DFT results

r2SCAN+rVV10 shifted to the HSE06 gap run on Cl6 Ge1 Na1 Y1 (space group P-31c) finished: refractive index at long wavelengths = 1.88, electronic permittivity = 3.52, refractive index at 589 nm = 1.93, birefringence at long wavelengths = 0.056, birefringence at 589 nm = 0.065, Abbe number = 24
DFT-r2SCAN run on Pr1 Rh1 Sn1 (space group P-62m) finished: electrons per atom (filled shells, Sn 5p) = 2.7, band centre from the Fermi level (filled shells, Sn 5p) = -2.63 eV
DFT-r2SCAN run on MgAl2TiO6 (space group R3) finished: mean electron effective mass = 7.20 m_e
DFT-r2SCAN run on Ba3In3Sn8 (space group Immm) finished: width of hyperbolic range = 0.00 eV, mean interband ε2 from 800 to 2500 nm = 48